Li2NbVS4 (P-6m2) / GGA-PBEsol / hole effective mass (harmonic mean over directions): 0.827 m_0 / shear modulus (VRH average): 63.66 GPa / Hill-averaged Young's modulus: 153.8 GPa / c11: 201.9 GPa / c12: 51.58 GPa
InAlPAs (P3m1), -1.5% strain applied along the [1-100] axis / r²SCAN / hole effective mass (harmonic mean over directions): 0.240 m_0 / strain energy per atom: 1.744 meV per atom / uniaxial normal stress (compression negative): -1.524 GPa